First-principles data

According to HSE06-D3(BJ)//r2SCAN+rVV10, the etch step H2O2(g) → H2O (near the surface, with no covalent bond to it) + O (on the site's own Si and its neighbour Ge), with the surface's Si-Ge (the named bond) parted (the first reaction of H2O2 near the Si-Ge dimer bond of (*Ge)2(*GeH)SiH; Ge in place of three of the site's Si neighbours) on Si(100)(2×1)-H, one H atop each dimer atom (1.18 nm² slab cell) (remark: not checked against measurements) has an adsorption energy before reaction (negative if bound) of -0.21 eV and an energy of reaction, separated reactants to product of -4.57 eV.
At the HSE06-D3(BJ)//r2SCAN+rVV10 level, the etch step (*NH)3SiF + HCl(g) → (*NH)2SiClF + *NH2 (HCl breaking the Si-N back bond; NH in place of three of the site's O neighbours) on α-cristobalite SiO2(101) with 4.9 ≡Si-OH per nm² (one OH per surface Si bearing it) (1.63 nm² slab cell) (remark: not checked against measurements) shows an adsorption energy before reaction (negative if bound) of -0.50 eV, an energy of reaction, separated reactants to product of 0.16 eV and a reaction energy relative to the separated reactants, at the most favorable site found of -0.16 eV.